Simulation summary

Task: estimate the r2SCAN result for LiThCuP2 in P3m1.
Answer: ε(0) 22.7

Experimentally, V2O5 (Pmmn) has a static permittivity of 13.84.
Q: What does r2SCAN give for vanadium pentoxide in P-4m2?
A: The ε(0) is 36.5.

Q: What does r2SCAN give for β-Li3PO4 in Pmn21?
A: The ε(0) is 5.3.

Task: estimate the r2SCAN+rVV10 result for Li3Ca2MgAs3 in R3m.
Answer: ε(0) 16.1

Q: What does r2SCAN give for CsVN2 in Fd-3m?
A: The ε(0) is 55.3.

Q: What does r2SCAN give for AlRhO3 in P63/mmc?
A: The ε(0) is 10.1.

Q: What does r2SCAN+rVV10 give for Ca2MgP2 in Pnma?
A: The ε(0) is 15.0.

Q: What does r2SCAN give for Ac2MgSi3O10 in P-1?
A: The ε(0) is 20.2.

Q: What does r2SCAN give for Sr2BiSbO6 in P21/c?
A: The ε(0) is 25.7.

Task: estimate the r2SCAN result for InZrTaN4 in Ima2.
Answer: ε(0) 47.0

Q: What does r2SCAN give for TlBiSe2 in R-3m?
A: The ε(0) is 98.2.

Q: What does r2SCAN+rVV10 give for Zr2Te4O11Cl2 in P-1?
A: The ε(0) is 16.4.

Task: estimate the r2SCAN result for KSc2F7 in Cmmm.
Answer: ε(0) 9.1

Q: What does r2SCAN give for Ga4GeSiS2 in I-4?
A: The ε(0) is 14.6.

Task: estimate the r2SCAN+rVV10 result for wurtzite-stannite Ag2ZnGeS4.
Answer: ε(0) 8.8

Q: What does r2SCAN+rVV10 give for Hg2P2Se6 in P-1?
A: The ε(0) is 14.3.